Simulation summary

Ni2Al3 in P-3m1, Re on Ni's site by PBEsol on r²SCAN geometries (remark: not checked against measurements) → dissolution energy of Re with elemental bulk Re and Ni as reference states 2.45 eV
V$_{2}$N in #162, substitutional yttrium on the vanadium site (Y$_{V}$), rich limits set by the pure elements or spontaneous vacancies, ignoring other compounds by r²SCAN (remark: not checked against measurements) → heat of solution of bulk yttrium at the V-rich limit 2.35 eV, heat of solution of bulk yttrium at the N-rich limit 0.70 eV